Computed values

PrZrAs [I4/mmm, No. 139] was studied in r2SCAN+rVV10, where its volume per atom equals 24 Å³ per atom.
AgFeOBr₂ [C2/c, No. 15] was studied in r2SCAN+U+rVV10, where its site magnetic moment (max.) equals 3.72 μ_B, its magnetization equals 0.00 T and its min(E_non-FM) − E_FM equals -141 meV per magnetic atom.
Within GGA-PBE, Th₂AsCl₂ [R3̄m, No. 166] is found to have a formation energy from the elements of -1.7 eV/atom.
LiVF3 [R3c] was studied in GGA-PBE, where its calculated energy gap equals 1.3 eV.
KLi₂F₃ [Cmc2₁, No. 36] was studied in evGW0 from r2SCAN, where its minimum direct band gap (evGW0) equals 12.49 eV.
Within HSE, LiAgZn₂F₆ [Immm, No. 71] is found to have a calculated energy gap of 3.8 eV.
LuOI [P4/nmm, No. 129] was studied in r2SCAN+D3, where its density ρ equals 7.77 g/cc and its signed distance to the hull of all other phases (positive above) equals -84 meV atom⁻¹.
Within r²SCAN, TiNbAl₆ [P4/mmm, No. 123] is found to have a density ρ of 4.00 g/cc, a signed distance to the hull of all other phases (positive above) of 7 meV atom⁻¹, a cohesive energy of 4.54 eV/atom and a density of states at the Fermi energy of 0.26 per eV per atom.